DFT (PBE) run on eitelite MgNa2C2O6, lead incorporated on the sodium sublattice, 1 in every 8 substituted finished: total spin magnetic moment of the cell = 1 μ_B, maximum site-projected spin moment = 0.133 μ_B